gamma-GaSe, (0001) facet by r²SCAN+D4 → surface energy 0.12 J/m2
Bi3Ba2KO9 [P-3m1] by DFT (r2SCAN) → root-mean-square Fermi velocity 9.58 10⁵ m/s
AuNi8Sc3 [R3m] by DFT (r2SCAN) → density 8.43 g/cm³, energy above competing phases -12 meV/atom, cohesive energy 4.85 eV/atom, states at Fermi level 0.67 per eV per atom
Sc2V3O8 [C2/m] by DFT (r2SCAN) → largest atomic moment 1.38 μB, magnetisation 0.00 T, lead of parallel spins over the best other order -16 meV per magnetic atom
In3Ca4Ge4 [C2/m] by r²SCAN+rVV10 → density 5.00 g/cm³, energy above competing phases 18 meV/atom, cohesive energy 3.61 eV/atom, states at Fermi level 0.27 per eV per atom
AlGaZnS4 [I-4] by hybrid DFT (HSE06) → formation energy -1.01 eV/atom
Ga2NiHf6 [P-62m] by DFT (r2SCAN) → bulk modulus 128 GPa
Au2SbS2 [C2/m] by DFT (r2SCAN) → shear modulus 7 GPa, Young's modulus 19 GPa
Sn2Mn3 [Pnma] by DFT (r2SCAN) → density 7.24 g/cm³, energy above competing phases -17 meV/atom, cohesive energy 3.30 eV/atom, states at Fermi level 0.58 per eV per atom
SnCdSb2 [I-42d] by r²SCAN+rVV10 → width of the hyperbolic range of photon energy 0.00 eV, chroma C* 5, lightness L* 67.6, redness a* 1, yellowness b* -5, share of sunlight that a flat surface absorbs 58 %
double perovskite TiMgLa2O6 by r²SCAN+U → density 6.05 g/cm³, energy above competing phases -32 meV/atom
TlSc2P [R-3m] by r²SCAN+rVV10 → shear modulus 41 GPa, Young's modulus 105 GPa